Task: estimate the r2SCAN+rVV10 result for the reaction Hf(NMe2)4 → HfC8H24N4(H)* (in which the surface's O-H bond parts, with what it took from the surface in brackets; Hf(NMe2)4 = tetrakis(dimethylamido)hafnium) at a full inhibitor layer of pivalic acid (bound by tBuCOOH + OH* → C5H9O2* + H2O; 3.3 per nm²), less one molecule per cell, on amorphous HfO$_2$ surface with an OH density of 6.7 nm⁻² (1.19 nm² surface unit cell) (remark: an unconfirmed saddle; one patch of a glass that a learned potential made).
Answer: transition-state N–H distance (reacting atoms) 1.35 angstrom and transition-state O–H distance (reacting atoms) 1.21 angstrom